an O vacancy near the interface of amorphous SiO2 on amorphous InGaZnO4, 6.4 Å into the amorphous InGaZnO4 from interface 1, total charge +1, reaction: H in the O vacancy → the vacancy + H on a nearby anion / HISS (remark: one path at one site in one model; not checked against measurements) / energy barrier from the initial state to the transition state 1.32 eV / activation energy of the reverse reaction 1.11 eV / E<sub>FS</sub> − E<sub>IS</sub> 0.21 eV
amorphous In-Ga-Zn oxide (In:Ga:Zn = 10:1:1), Ga atom (bonded to 4 O; to 5 O without the defect; 3.80 Å from the defect) at interstitial H (charge +1; as a hydroxyl; nearest metals Zn at 2.4 Å, In at 2.6 Å, Ga at 2.6 Å, In at 2.7 Å and In at 2.8 Å) / LAK on r²SCAN geometries (remark: such values missed their lab check; a learned potential made the glass) / C_Q (e²qQ/h) of ⁷¹Ga 20.7 MHz